DFT results

r2SCAN meta-GGA gives an O atom (bonded to 2 In and 1 Zn; to 3 In without the defect; 1.62 Å from the defect) at an O vacancy (charge +2; the missing O was bonded to 1 In, 1 Ga and 1 Zn; nearest metals Zn at 2.4 Å, In at 2.5 Å, Ga at 2.7 Å, Zn at 3.0 Å and In at 3.2 Å) in low-density a-InGaZnO4 model with ρ = 5.53 g·cm⁻³ (remark: such values missed their lab check; a learned potential made the glass) a quadrupole coupling C_Q of ¹⁷O of -5.49 MHz and a field-gradient asymmetry η of 0.81.